Q: What does PET-MAD-S 1.6 (machine-learned potential) give for Cd1 Mo1 Ta2 (space group Fm-3m, #225)?
A: The E_form is 0.3 eV per atom.

Task: estimate the GGA-PBE result for CdZn5S4Se2 (space group P3m1).
Answer: lowest zone-centre optic mode frequency (negative when imaginary) 33.97 1/cm

Task: estimate the GGA-PBEsol result for Nb1 Si8 Ta2 Zr1 (space group Amm2, #38).
Answer: volume per atom 15 Å^3/atom

Q: What does PET-OMat-S+D3(BJ) (machine-learned potential) give for Cu2BiSbS4 (space group P21/m) (+2.4% uniaxial strain along [010])?
A: The volume per atom is 21 Å^3/atom.

Q: What does PET-OMat-S (machine-learned potential) give for In1 Ni2 Sb1 (space group Pmn21, #31) ([100] axis strained uniaxially by +2%)?
A: The volume per atom is 17 Å^3/atom.

Task: estimate the SevenNet-l3i5+D3(BJ) (machine-learned potential) result for Ga4 S1 Se3 (space group P3m1, #156) (-3.6% (0001) biaxial strain).
Answer: volume per atom 23 Å^3/atom

Q: What does GGA-PBEsol give for SnSi2O6 (space group C2/c) (+0.5% biaxial strain in the (100) plane)?
A: The calculated smallest valence-to-conduction band gap at the same k-point is 3.274 eV.

Task: estimate the EAM (force field) result for W6Ag (space group Fmmm) (-1.6% biaxial strain in the (100) plane).
Answer: energy difference ΔE with respect to the unstrained lattice 11.65 meV atom⁻¹ and average in-plane stress (tensile positive) -7.227 GPa

Task: estimate the MACE-MPA-0 (machine-learned potential) result for La1 O3 Y1 (space group P3m1, #156) (ε = -2.25% along [1-100], all other strain components zero).
Answer: energy difference ΔE with respect to the unstrained lattice 4.729 meV atom⁻¹ and uniaxial stress (tension positive) -4.538 GPa

Task: estimate the LDA result for Ru11Ni (space group P-6m2).
Answer: electronic density of states near the Fermi level (within about 0.4 eV) 0.918 states/eV per atom

Q: What does SevenNet-0 (machine-learned potential) give for Lu1 Mn4 Tb1 (space group F-43m, #216)?
A: The lowest zone-centre optic mode frequency (negative when imaginary) is 51.47 1/cm.

Q: What does GGA-PBEsol give for Hg1 S4 Zn3 (space group Pm, #6) (remark: doubtful)?
A: The one-third of the trace of the high-frequency dielectric tensor is 6.888 and the n∞ (orientational average) is 2.625.